First-principles data

When the reaction SiH3(NiPr2) → SiH3* + NiPr2* (dissociative adsorption) on pristine InP(110) surface (lateral cell area of 1.47 nm²) is calculated with transition-state theory on HSE06-D3(BJ)//r²SCAN+rVV10 (remark: r2SCAN+rVV10 missed its lab check on barriers; a lower path may exist), the log10 of the rate coefficient in s⁻¹ for crossing the barrier out of the adsorbed state at 100 °C is -3.2, the log10 of the rate coefficient in s⁻¹ for crossing the barrier out of the adsorbed state at 200 °C is 0.1, the log10 of the rate coefficient in s⁻¹ for crossing the barrier out of the adsorbed state at 300 °C is 2.3 and the log10 of the rate coefficient in s⁻¹ for crossing the barrier out of the adsorbed state at 400 °C is 3.8. When the reaction Si-H* + Zr(MeCp)2Me(OMe) → Si-Zr(MeCp)2(OMe)* + CH4 (ligand exchange on a hydrogen-ended surface) on Si(100)-(2×1), with one H on each dimer atom (1.18 nm² cell) is calculated with transition-state theory on rev-vdW-DF2//r²SCAN+rVV10 (remark: not checked against measurements; crowded by its periodic images), the common logarithm of the rate coefficient in s⁻¹ for reaction from the adsorbed state at T = 100 °C is -2.4, the common logarithm of the rate coefficient in s⁻¹ for reaction from the adsorbed state at T = 200 °C is 0.9, the common logarithm of the rate coefficient in s⁻¹ for reaction from the adsorbed state at T = 300 °C is 3.0 and the common logarithm of the rate coefficient in s⁻¹ for reaction from the adsorbed state at T = 400 °C is 4.4. We ran transition-state theory on rev-vdW-DF2//r²SCAN+rVV10 on the reaction Ge-O-H* + InMe3 → Ge-O-InMe2* + CH4 (next cycle's ligand exchange; following O-H* + GeCl4 → O-GeCl3* + HCl and then O-GeCl3* + H2O → O-GeCl2(OH)* + HCl and then O-GeCl2(OH)* + H2O → O-GeCl(OH)2* + HCl and then O-GeCl(OH)2* + H2O → O-Ge(OH)3* + HCl; the grafted Ge is bonded to one O of the surface) on α-cristobalite SiO2(101) with a single-silanol surface concentration of 4.9 × 10¹⁴ cm⁻² (lateral cell size 1.63 nm²) (remark: r2SCAN+rVV10 missed its lab check on barriers) and found that its common logarithm of the rate coefficient in s⁻¹ for reaction from the adsorbed state at T = 300 °C is 8.2 and its common logarithm of the rate coefficient in s⁻¹ for reaction from the adsorbed state at T = 400 °C is 8.9. We ran transition-state theory on r²SCAN+rVV10 on the reaction N-GaCl2* + NH3 → N-GaCl(NH2)* + HCl (co-reactant's ligand exchange; following N-H* + GaCl3 → N-GaCl2* + HCl; the grafted Ga is bonded to one N and one NH2 of the surface) on GaN(10-10) passivated with one NH2 group per top-layer Ga and one H atom per top-layer N (lateral cell size 0.99 nm²) (remark: this method missed its lab check on barriers; a higher saddle may lie on the way; the products lie above the transition state) and found that its common logarithm of the rate coefficient in s⁻¹ for reaction from the adsorbed state at T = 300 °C is 4.8 and its common logarithm of the rate coefficient in s⁻¹ for reaction from the adsorbed state at T = 400 °C is 5.8. When the reaction H* + H* → H2(g) (recombinative desorption) at neighbouring atoms of two dimers in one row (Ge-H and Ge-H) on H-covered Ge(001)-2×1, strained by −1.5% in its plane (lateral cell area of 2.48 nm²) is calculated with transition-state theory on HSE06-D3(BJ)//r²SCAN+rVV10 (remark: r2SCAN+rVV10 missed its lab check on barriers), the decadic logarithm of the kinetic constant for passing over the barrier, k in s⁻¹, at 300 °C is -0.5, the decadic logarithm of the kinetic constant for passing over the barrier, k in s⁻¹, at 400 °C is 1.7 and the decadic logarithm of the kinetic constant for passing over the barrier, k in s⁻¹, at 500 °C is 3.4. When the reaction N2H4(g) → NH2* + NH2* (dissociative adsorption; NH2 goes to the Al adatom and NH2 to the Al rest atom) at an adatom and the nearest rest atom (bare Al and bare Al) on clean AlN(0001) surface with aluminum adatoms in a (2×2) arrangement (lateral cell area of 1.00 nm²) is calculated with transition-state theory on RPBE//r²SCAN+rVV10 (remark: r2SCAN+rVV10 missed its lab check on barriers; an electron probably moves on adsorption; the surface has already gained unpaired spins), the log10 of the rate coefficient in s⁻¹ for crossing the barrier out of the adsorbed state at 1100 °C is 12.1, the log10 of the rate coefficient in s⁻¹ for crossing the barrier out of the adsorbed state at 1350 °C is 12.4 and the log10 of the rate coefficient in s⁻¹ for crossing the barrier out of the adsorbed state at 1600 °C is 12.5. We ran transition-state theory on r²SCAN+rVV10 on the reaction C(CH3)3* → H* + CH2C(CH3)2(g) (β-hydride elimination; the group's β H atom goes to a surface Ga atom that is two bonds from its site) at the two atoms of one dimer (Ga-C(CH3)3 and bare As) on otherwise clean GaAs(001)-c(4×4)α (the dimer is the middle one of its block, 1.28 nm² cell) (remark: not checked against measurements) and found that its decadic logarithm of the kinetic constant for passing over the barrier, k in s⁻¹, at 400 °C is 0.6, its decadic logarithm of the kinetic constant for passing over the barrier, k in s⁻¹, at 550 °C is 2.9 and its decadic logarithm of the kinetic constant for passing over the barrier, k in s⁻¹, at 700 °C is 4.5. When the reaction H* + H* → H2(g) (recombinative desorption) at two top atoms that face each other across a trough (Ge-H and Sn-H) on (110) face of germanium capped with hydrogen atoms (lateral cell area of 1.36 nm²) is calculated with transition-state theory on RPBE//r²SCAN+rVV10 (remark: r2SCAN+rVV10 missed its lab check on barriers), the decadic logarithm of the kinetic constant for passing over the barrier, k in s⁻¹, at 300 °C is 5.7, the decadic logarithm of the kinetic constant for passing over the barrier, k in s⁻¹, at 400 °C is 7.1 and the decadic logarithm of the kinetic constant for passing over the barrier, k in s⁻¹, at 500 °C is 8.0. When the etch step (*N)2(*NH)GeF + HCl(g) → (*N)2GeClF···*NH2 (HCl adding across the Ge-N back bond (to *NH); Ge in place of the reacting Si atom) on β-Si3N4(0001) with 6.0 NH2 and 6.0 NH per nm² (1.50 nm² cell) is calculated with transition-state theory on HSE06-D3(BJ)//r²SCAN+rVV10 with a ωB97M-V cluster correction (remark: r2SCAN+rVV10 missed its lab check on barriers; a higher saddle may lie on the way; a proton is already shared or passed in the adsorbed state), the common logarithm of the rate coefficient in s⁻¹ for crossing the barrier from the adsorbed state at 25 °C is -8.4, the common logarithm of the rate coefficient in s⁻¹ for crossing the barrier from the adsorbed state at 250 °C is 0.8 and the common logarithm of the rate coefficient in s⁻¹ for crossing the barrier from the adsorbed state at 600 °C is 5.8. When the reaction O-H* + InMe2(dmp) → O-InMe2* + NMe2Pr (first ligand exchange; dmp = 3-dimethylaminopropyl) on hydroxylated bixbyite In2O3(111) surface with a bridging OH density of 3.4 nm⁻² (lateral cell area of 1.78 nm²) is calculated with transition-state theory on rev-vdW-DF2//r²SCAN+rVV10 (remark: r2SCAN+rVV10 missed its lab check on barriers; a higher saddle may lie on the way), the log10 of the rate coefficient in s⁻¹ for crossing the barrier out of the adsorbed state at 100 °C is 2.6, the log10 of the rate coefficient in s⁻¹ for crossing the barrier out of the adsorbed state at 200 °C is 4.6, the log10 of the rate coefficient in s⁻¹ for crossing the barrier out of the adsorbed state at 300 °C is 6.0 and the log10 of the rate coefficient in s⁻¹ for crossing the barrier out of the adsorbed state at 400 °C is 6.9. When the reaction O-H* + (O)2Si(OEt)2* → (O)3Si(OEt)* + EtOH (later ligand exchange; following O-H* + Si(OEt)4 → O-Si(OEt)3* + EtOH and then O-H* + O-Si(OEt)3* → (O)2Si(OEt)2* + EtOH; the grafted Si is bonded to two O of the surface) on α-Al2O3(0001) hydroxylated to 15.3 bridging OH/nm² (lateral cell size 1.37 nm²) is calculated with transition-state theory on r²SCAN+rVV10 (remark: this method missed its lab check on barriers), the barrier-crossing rate constant at 100 °C expressed as log10(k/s⁻¹) is -2.0, the barrier-crossing rate constant at 200 °C expressed as log10(k/s⁻¹) is 1.2, the barrier-crossing rate constant at 300 °C expressed as log10(k/s⁻¹) is 3.2 and the barrier-crossing rate constant at 400 °C expressed as log10(k/s⁻¹) is 4.7. When the ligand transfer F* + AlCl(CH3)2 → Cl* + AlF(CH3)2, which hands Cl to a top Al atom (originally bonded to 5 F) on (11-20)-oriented α-AlF3 (A = 1.39 nm² per surface cell) is calculated with transition-state theory on rev-vdW-DF2//r²SCAN+rVV10 (remark: r2SCAN+rVV10 missed its lab check on barriers; a higher saddle may lie on the way; a lower path may exist; the products lie above the transition state), the log10 of the unimolecular rate constant in s⁻¹ at 150 °C, adsorbed state to transition state is 10.0, the log10 of the unimolecular rate constant in s⁻¹ at 250 °C, adsorbed state to transition state is 10.5 and the log10 of the unimolecular rate constant in s⁻¹ at 350 °C, adsorbed state to transition state is 10.7. When the etch step *Co + *F → CoF(g) (the Co is an adatom, and takes F from the terrace) on Co(0001) with a terrace F coverage of 1.2 nm⁻² (A = 0.84 nm² per surface cell) is calculated with transition-state theory on r²SCAN+rVV10 (remark: not checked against measurements; the products lie above the transition state), the log10(k/s⁻¹) from an intermediate at 25 °C is 7.6, the log10(k/s⁻¹) from an intermediate at 250 °C is 9.9 and the log10(k/s⁻¹) from an intermediate at 600 °C is 11.2. We ran transition-state theory on r²SCAN+rVV10 on the reaction WCl4* → WCl3* + Cl* (further dissociation; following WCl5 → WCl4* + Cl*; the grafted W is bonded to three Pt of the surface) on clean Pt(111) (lateral cell area of 1.07 nm²) (remark: not checked against measurements; its electronic state is in doubt) and found that its decadic logarithm of the kinetic constant for passing over the barrier, k in s⁻¹, at 100 °C is 10.7, its decadic logarithm of the kinetic constant for passing over the barrier, k in s⁻¹, at 200 °C is 11.1, its decadic logarithm of the kinetic constant for passing over the barrier, k in s⁻¹, at 300 °C is 11.4 and its decadic logarithm of the kinetic constant for passing over the barrier, k in s⁻¹, at 400 °C is 11.6. We ran transition-state theory on r²SCAN+rVV10 on the etch step *TaOCl + *Cl → TaOCl2(g) (the Ta is an adatom, and takes Cl from the terrace) on Ta(110) with a terrace Cl coverage of 0.8 nm⁻² (A = 1.23 nm² per surface cell) (remark: not checked against measurements; a higher saddle may lie on the way; the products lie above the transition state) and found that its decimal logarithm of the rate constant for surmounting the barrier (s⁻¹) at T = 25 °C is -1.7, its decimal logarithm of the rate constant for surmounting the barrier (s⁻¹) at T = 250 °C is 4.4 and its decimal logarithm of the rate constant for surmounting the barrier (s⁻¹) at T = 600 °C is 7.7. When the reaction NH2(g) + H* → NH3(g) (abstraction by a radical) at a surface N adatom on H-covered InN(0001)-2×2 with N adatoms (1.30 nm² cell) is calculated with transition-state theory on HSE06-D3(BJ)//r²SCAN+rVV10 (remark: r2SCAN+rVV10 missed its lab check on barriers; the products lie above the transition state; the surface has already gained unpaired spins), the log10 of the rate coefficient in s⁻¹ for crossing the barrier out of the adsorbed state at 400 °C is 10.9, the log10 of the rate coefficient in s⁻¹ for crossing the barrier out of the adsorbed state at 550 °C is 11.4 and the log10 of the rate coefficient in s⁻¹ for crossing the barrier out of the adsorbed state at 700 °C is 11.7.